crystal	space group	case	method	remark	isotropic hyperfine interaction with the oxygen-17 nucleus [MHz]	¹⁷O dipolar hyperfine coupling T (A∥ = a_iso + 2T) [MHz]
monoclinic hafnium oxide	No. 14	Nb substituting for Hf neighboring Al substituting for Hf, charge -1, spin 1/2, about C1 symmetry, nucleus: O with 1 Nb at 2.03 Å and 2 Hf at 2.08 to 2.10 Å, 2.03 Å from the atom with the most spin	r2SCAN on HSE06 geometries	in a test radical the isotropic part was over 25% off the all-electron value	-0.31	-4.47